At the r2SCAN+rVV10 level, NiPdO4 (P2/m) shows an E_f of -0.7 eV per atom.

According to r2SCAN, Na3O6SbSn (#1) has a volumetric mass density of 4.68 g/cm^3, an energy relative to the most stable decomposition products of 46 meV per atom and a cohesive energy Ec of 4.19 eV per atom.

According to r2SCAN, interstitial H in Al6LaNdTh (#183) (remark: 4f moments left out) has a binding energy of a single interstitial H atom of 0.60 eV, a relaxation volume of one H interstitial of -2.7 Å³ and a change in total cell magnetisation on addition of one hydrogen atom of 0.00 μ_B.

According to r2SCAN+rVV10, TlBi(PO4)2 (Pm) has an atomic volume of 13 Å³ per atom.

According to r2SCAN+rVV10, Au2Ga2InSn (#115) has a volumetric mass density of 9.97 g/cm^3, an energy relative to the most stable decomposition products of 25 meV per atom, a cohesive energy Ec of 3.48 eV per atom and an electronic DOS g(EF) of 0.29 per eV per atom.

According to our DFT code (PBE-D4), Ge in FER-type silica with 3 Ge has a CH3CN binding energy of 69.5 kJ/mol, a density (calc.) of 2.12 g/cm^3 and a limiting pore diameter of 3.9 Å.

At the r2SCAN level, O3Rb2Zr (#64) shows an E_f of -2.6 eV per atom.

At the RPBE level, the GaLaPt (11-21) surface (#189) shows an energy of hydrogen adsorption with the revised Perdew–Burke–Ernzerhof (RPBE) functional of -0.27 eV.

At the r2SCAN level, NaLuO2 (C2/c) shows a net spin moment of 0.0 μ_B/atom.

According to our DFT code (r2SCAN), CdTe:As ([As] = 10^17.4 cm⁻³, growth temperature 560 °C, anion share 0.2) (remark: in holes, at the solubility limit) has a log₁₀(doping limit/cm⁻³) of 19.26.

According to r2SCAN+rVV10, the BaGeIn2Te6 (100) surface (#97) has an IP of 5.3 eV.

According to r2SCAN, Ba2IrMnSi2 (#115) has an E_f of -0.6 eV per atom.

According to our DFT code (PBEsol), SiC: 4H-SiC with 3 Si added and 2 C removed, structure 28c44c has an energy difference ΔE with respect to the starting configuration of -2.02 eV.

At the r2SCAN+rVV10 level, the CsGePtRb (10-10) surface (#156) shows a γ_surf of 0.3 J/m^2.

According to r2SCAN, Ge2Ru5TiV2 (#129) has a volumetric mass density of 9.82 g/cm^3, an energy relative to the most stable decomposition products of -2 meV per atom, a cohesive energy Ec of 5.87 eV per atom and an electronic DOS g(EF) of 0.21 per eV per atom.

According to VASP (PBEsol), GaSe:Cd ([Cd] = 10^18 cm⁻³, growth temperature 600 °C, anion share 1) has a log₁₀ of the hole density in cm⁻³ of 17.83, a decimal logarithm of the compensation charge density in cm⁻³ of 14.97, a log10 of the solubility limit in cm⁻³ of 17.32 and a μ − μ_sat of 0.148 eV.

According to r2SCAN+rVV10, Cl4Cs2Zn (#11) has a self-trapping energy for holes of 0.81 eV and a position of the hole polaron level relative to the valence band edge of 2.45 eV.

At the VASP (PBE, initial state) level, the H2N-Si-NH-Si-NH2 dimer configuration (strain ε = −2%) shows a N 1s CLS of 0.29 eV and a Si 2p CLS (right atom) of 0.42 eV.

According to PBE hop and exchange barriers with kinetic Monte Carlo, palladium homoepitaxy on the (100) surface with +2% lattice strain, a growth temperature of 450 K and a growth rate of 0.2 ML/s has a fraction exchanged into the seed of 0.0 %.

According to r2SCAN with spin-orbit coupling, BiCdIO2 (#38) has a VB-edge spin splitting Δv from r2SCAN of 23 meV, a Rashba parameter at the VBM (r2SCAN) of 0.24 eV Å, a uniaxial share of the spin texture around the valence band maximum, calculated with r2SCAN of 80 %, an overall single-axis fraction of the VBM spin texture (r2SCAN) of 79 % and a spin splitting at the bottom of the conduction band with the r2SCAN meta-GGA of 106 meV.

According to HSE06+D3, F18Hg3PbSi2 (#147) has an atomic volume of 14 Å³ per atom.

At the r2SCAN+rVV10 level, the AcS (100) surface (#225) shows a γ_surf of 0.8 J/m^2.

According to r2SCAN, Bi2CaCeO6 (#10) has a volumetric mass density of 6.89 g/cm^3, an energy relative to the most stable decomposition products of 56 meV per atom and a cohesive energy Ec of 5.14 eV per atom.

At the r2SCAN level, CoGa5Hf (#139) shows an E_f of -0.3 eV per atom.